DFT results

According to r2SCAN, LaMn2Ge2N (space group Cmmm) (remark: doubtful: it includes the strain energy of another functional's geometry) has a formation energy per atom of -0.64 eV/atom.

According to MACE-MPA-0 (machine-learned potential), Ir$_{3}$Sn$_{4}$ (space group R-3m) has a bulk modulus B of 149 GPa.

At the r²SCAN+D3(BJ) level, AlGaS$_{2}$Se (space group Cmc2$_{1}$) shows an energy at which optical absorption first reaches 10 per micrometre of 3.680 eV, an optical reflectivity at a wavelength of 589 nm of 21.20 %, a refractive index at a wavelength of 589 nm of 2.707, an extinction coefficient k at 589 nm of 0.000, a refractive index at a wavelength of 193 nm of 2.931 and an extinction coefficient k at 193 nm of 1.936.

At the LDA level, As$_{2}$S$_{3}$ (space group P2$_{1}$/m) shows a calculated smallest direct gap of 0.784 eV. As measured, As2S3 (phase not stated) has a smallest direct gap of 2.8 eV (single crystal, absorption).

At the MS-B86bl level, Pt3Ni (space group P4/mmm) shows a N(E) within ~0.2 eV of E$_{F}$ of 0.953 states/eV per atom, a mean Fermi speed of 4.378 10⁵ m/s, a near-E$_{F}$ spin polarization of -5.90 % and a highest spin moment of any atom of 1.029 μ_B.

According to r2SCAN, Cs$_{2}$Ag$_{2}$ZrSe$_{4}$ (space group C2) has a volume per atom of 32.6 A^3/atom.

At the PBEsol level, MnFeGe (space group Pmmn) ((001)-plane biaxial strain: +1.6%) shows a longest Fe bond length in the first coordination shell of 2.671 Å and an ε$_{⊥}$ (normal to the (001) plane) of -1.161 %.

According to r2SCAN, bromoform (CHBr$_{3}$) (space group P6$_{3}$) has a calculated smallest direct gap of 4.109 eV.

According to r2SCAN, ordered Cd$_{0.4}$Hg$_{0.4}$Zn$_{0.2}$Se (space group I-4m2) (-2% [001] uniaxial strain) has a strain-induced change in total energy of 0.955 meV/atom and an applied uniaxial stress (σ > 0 for tension) of -0.498 GPa.

At the r2SCAN level, Y$_{3}$Ge$_{7}$ (space group Cmmm) ((001)-plane biaxial strain: +2.4%) shows an a-axis lattice constant of 4.101 Å, a length of lattice vector b of 25.61 Å, a c of 4.038 Å, a ρ of 6.071 g cm⁻³, a nearest-neighbor distance averaged over all atoms of 2.851 Å and a d$_{min}$(Ge–first shell) of 2.586 Å.

According to PBEsol+DMFT, NiAl4 (space group I4/m) (+1.2% biaxial strain in the (001) plane) has a long-time d-shell moment in the paramagnet (maximum over sites) of 0.054 μ_B, a largest equal-time local magnetic moment of any d shell of 0.988 μ_B and an effective mass enhancement of 1.107.

At the r2SCAN level, Pt$_{3}$NiGe$_{4}$ (space group Pm) shows an a-axis lattice constant of 5.620 Å, a length of lattice vector b of 3.658 Å, a c of 6.103 Å, a ρ of 12.37 g cm⁻³, a nearest-neighbor distance averaged over all atoms of 2.443 Å and a ∠(a, c) of the conventional cell of 90.04 deg.

According to PBEsol, HfZr$_{4}$CN$_{4}$ (space group R3m) (+0.5% [1-100] uniaxial strain) has a N(E) within ~0.2 eV of E$_{F}$ of 0.307 states/eV per atom, a strain-induced change in total energy of 0.302 meV/atom and an applied uniaxial stress (σ > 0 for tension) of 1.843 GPa.

At the HSE06 level, MgCeNi2P2 (space group P-3m1) shows a N(E) within ~0.2 eV of E$_{F}$ of 0.116 states/eV per atom.

According to rev-vdW-DF2, ordered ZrS$_{0.5}$Se$_{1.25}$Te$_{0.25}$ (space group P3m1) ((0001)-plane biaxial strain: -0.5%) has a N(E) within ~0.4 eV of E$_{F}$ of 0.216 states/eV per atom, a strain-induced change in total energy of 0.524 meV/atom and an average in-plane stress (tensile positive) of -0.651 GPa.

At the PBEsol level, Ca$_{3}$CuN$_{2}$O (space group P4/mmm) (+2% [001] uniaxial strain) shows a N(E) within ~0.2 eV of E$_{F}$ of 0.530 states/eV per atom, a strain-induced change in total energy of 3.742 meV/atom and an applied uniaxial stress (σ > 0 for tension) of 3.974 GPa.

According to HSE06, GeAs$_{2}$Te$_{4}$ (space group R-3m) ((0001)-plane biaxial strain: +0.5%) has a calculated smallest direct gap of 0.495 eV.

According to PET-MAD-S 1.6+D3(BJ) (machine-learned potential), CI$_{4}$ (space group Fdd2) has a volume per atom of 37.8 A^3/atom.

According to SevenNet-0 (machine-learned potential), In$_{6}$S$_{2}$OSe$_{6}$ (space group Imm2) has a lowest zone-center optical phonon frequency (negative if imaginary) of 34.14 cm-1.

According to rev-vdW-DF2, Sb3Se4 (space group R-3m) (-1.2% uniaxial strain along [11-20]) has a volume per atom of 27.1 A^3/atom.

At the HSE06 level, Eu$_{2}$CN$_{2}$Cl$_{2}$ (space group C2/m) shows a highest spin moment of any atom of 6.720 μ_B.

According to PBEsol, LaMnNP (space group P4/nmm) (+3% biaxial strain in the (001) plane, other dimensions held) has a N(E) within ~0.2 eV of E$_{F}$ of 0.516 states/eV per atom, a near-E$_{F}$ spin polarization of -30.06 %, a highest spin moment of any atom of 1.349 μ_B, a magnetocrystalline anisotropy energy E$_{MCA}$ (positive favors an easy axis) of 0.102 meV/atom, a MAE density (easy axis if positive) of 1.061 MJ/m³ and an orbital moment of the most magnetic element of 0.011 μ_B.

At the PBEsol level, Ti$_{2}$MnFe (space group P4/mmm) (P4/mmm ordering, 33% unlike pairs) shows an energy relative to the ordered Fm-3m structure of -3.203 meV/atom.

At the r2SCAN level, Ni$_{2}$RuTaO$_{6}$ (space group R3) shows a formation energy per atom of -1.71 eV/atom.

At the HSE06 level, SnReSSe$_{3}$ (space group Pm) shows a N(E) within ~0.2 eV of E$_{F}$ of 0.324 states/eV per atom, a near-E$_{F}$ spin polarization of 19.58 % and a highest spin moment of any atom of 1.734 μ_B.

According to LDA, Pt$_{5}$Pd$_{2}$Zn (space group I4/mmm) has a N(E) within ~0.2 eV of E$_{F}$ of 1.008 states/eV per atom.

At the PET-OMat-S (machine-learned potential) level, Ti2CoAl5 (space group P4/mmm) shows a volume per atom of 14.9 A^3/atom.

According to r2SCAN, beta-Mg2P2O7 (space group C2/m) (remark: doubtful) has a harmonic average of the effective mass of holes over crystal directions of 2.206 mₑ.

At the CAM-B3LYP level, Cd$_{3}$Mg$_{3}$S$_{2}$Se$_{4}$ (space group P3m1) (-3% [11-20] uniaxial strain) shows a calculated smallest direct gap of 4.764 eV.

According to SevenNet-0 (machine-learned potential), TiGaCl$_{6}$ (space group R-3) has a volume per atom of 23.8 A^3/atom.

According to r2SCAN, ZrSnMoO$_{6}$ (space group Cm) has a volume per atom of 11.3 A^3/atom.

At the r2SCAN level, CoFeBi$_{2}$O$_{8}$ (space group Cmmm) ((100) plane strained biaxially by +2.25%, remaining dimensions unchanged) shows a nearest-neighbor distance averaged over all atoms of 1.947 Å, a d$_{min}$(Bi–first shell) of 2.164 Å and a longest Bi bond length in the first coordination shell of 2.189 Å.